Calculated properties

[PBE] trigonal Ag₅O₆Pb₂ [P3̄1m], As_Pb, x_As = 16.7%: density of states within about 0.4 eV of the Fermi level = 0.138 states/eV per atom
[PBE+D3(BJ)] beta′-AgZn: density of states within about 0.4 eV of the Fermi level = 0.236 states/eV per atom
[PBE] tetragonal Al₄Ba [I4/mmm], Rb_Ba, sublattice concentration 1/5: density of states within about 0.4 eV of the Fermi level = 0.275 states/eV per atom
[r2SCAN] A15 GaNb₃, Si_Ga, sublattice concentration 1/8: density of states within about 0.4 eV of the Fermi level = 1.117 states/eV per atom
[SCAN] trigonal Pt₃S₂Se₄ [P3m1], neutral V_Pt (site 3 of 3), 36 atoms per supercell: density of states within about 0.4 eV of the Fermi level = 0.328 states/eV per atom
[PBE+D3(BJ)] 1T-S₂Ta [P3̄m1], P_S, sublattice concentration 1/18: density of states within about 0.4 eV of the Fermi level = 0.433 states/eV per atom
[rVV10] cubic B₁₂Th [Fm3̄m]: density of states within about 0.4 eV of the Fermi level = 0.132 states/eV per atom
[PBE] monoclinic B₂InMnV [C2/m]: density of states within about 0.4 eV of the Fermi level = 0.700 states/eV per atom, spin polarisation near the Fermi level = 6.40 %, largest spin moment on one atom = 0.434 μB